When V_Zr^0 in Zr4ZnGa [#124] (24-atom supercell) is calculated with TM, the D(E) averaged from about 0.4 eV below to about 0.4 eV above EF is 1.119 states/eV per atom.
When Ti5Zn2Al [#139] is calculated with GGA-PBEsol (remark: doubtful: it relaxed to a cell whose proportions differ from the given one's by over 8%), the D(E) averaged from about 0.4 eV below to about 0.4 eV above EF is 1.007 states/eV per atom.
We ran HSE on Al substituting for Si in W2Si [Fddd] (1 in 12) and found that its D(E) averaged from about 0.4 eV below to about 0.4 eV above EF is 0.369 states/eV per atom.
We ran r²SCAN on HfTi3Al2C2 [#156] and found that its D(E) averaged from about 0.4 eV below to about 0.4 eV above EF is 0.351 states/eV per atom.
When Sr_La^0 in SrLaGe4 [#119] (30-atom supercell) is calculated with GGA-PBEsol, the D(E) averaged from about 0.4 eV below to about 0.4 eV above EF is 0.380 states/eV per atom.
We ran BEEF-vdW on Ga_La^0 in LaSc2Ga2 [#139] (25-atom supercell) and found that its D(E) averaged from about 0.4 eV below to about 0.4 eV above EF is 1.141 states/eV per atom.
When La5Si3O [#193] is calculated with r2SCAN+rVV10, the D(E) averaged from about 0.4 eV below to about 0.4 eV above EF is 0.536 states/eV per atom.
When La14YAl [P4/mmm] is calculated with r2SCAN+rVV10+SOC, the D(E) averaged from about 0.4 eV below to about 0.4 eV above EF is 1.389 states/eV per atom.
When ordered In0.75Ga0.25 [#69] is calculated with r2SCAN+D3(BJ), the D(E) averaged from about 0.4 eV below to about 0.4 eV above EF is 0.384 states/eV per atom.
When Ti substituting for Cr in HfWCr4 [F-43m] (1 in 16) is calculated with BLYP, the D(E) averaged from about 0.4 eV below to about 0.4 eV above EF is 0.983 states/eV per atom.
When Ge_C (site 3 of 3) in Ti8C4O3 [#12] (1 of 8 replaced) is calculated with N12, the D(E) averaged from about 0.4 eV below to about 0.4 eV above EF is 0.472 states/eV per atom.
When V_Pd^0 in ScPdZn4 [#216] (24-atom supercell) is calculated with r²SCAN, the D(E) averaged from about 0.4 eV below to about 0.4 eV above EF is 0.517 states/eV per atom.
We ran rVV10 on S_Te (site 1 of 2) in Ta2WSe4Te2 [#156] (1 of 8 replaced) (remark: doubtful: the cells may differ in a second way, such as a distortion that only some of them made, so their differences needn't come from the stated change) and found that its D(E) averaged from about 0.4 eV below to about 0.4 eV above EF is 0.559 states/eV per atom.
When In2SiSTe2 [#42] is calculated with GGA-PBEsol, the D(E) averaged from about 0.4 eV below to about 0.4 eV above EF is 0.431 states/eV per atom.
When Lu_Rh^0 (next to 6 Lu and 3 Sn) in LuRhSn [#157] (27-atom supercell) is calculated with r²SCAN, the D(E) averaged from about 0.4 eV below to about 0.4 eV above EF is 0.457 states/eV per atom.
We ran HSE on Pb substituting for Bi in Sc4BiS2 [P21/m] (1 in 4) and found that its D(E) averaged from about 0.4 eV below to about 0.4 eV above EF is 0.419 states/eV per atom.